Computed values

When SrAg2PbCl6 (space group R-3) is calculated with r2SCAN+rVV10, the nearest neighbours (Ag–Cl) is 2.69 Å, the nearest neighbours (Pb–Cl) is 2.88 Å and the nearest neighbours (Sr–Cl) is 2.88 Å.
When Cl7 Cs2 Cu1 (space group I4/mmm) is calculated with r2SCAN+rVV10, the nearest neighbours (Cu–Cl) is 2.18 Å, the nearest neighbours (Cl–Cl) is 2.29 Å and the nearest neighbours (Cs–Cl) is 3.71 Å.